| compound | case | theory | remark | shortest I–Mo bond length to the surface [Å] | longest I–Mo(surf) bond length [Å] | vertical distance above the highest heavy atom of the adsorbate-free surface [Å] |
|---|---|---|---|---|---|---|
| bare Mo(110) | I atom (bonded to 3 Mo of the surface; one of 2 alike) of reacted SiH2I2 (split into Si (on Mo), 2 × H (on Mo) and 2 × I (on Mo)), coverage 0.89 per nm² | r2SCAN+rVV10 | other products may be lower | 2.83 | 2.92 | 2.3 |